{"formula": "Ru5Ge", "sg": "No. 10", "case": "+1% axial strain in the [010] direction", "xc": "r²SCAN", "lattice constant a [Å]": 3.761, "lattice constant b [Å]": 3.822, "lattice constant c [Å]": 6.063, "density [g/cm³]": 11.58, "mean distance to the nearest neighbour [Å]": 2.608, "shortest distance from Ge to its first shell of neighbours [Å]": 2.681}
{"formula": "GaAl6Sb3As4", "sg": "No. 12", "xc": "r²SCAN", "volume [Å³/atom]": 21}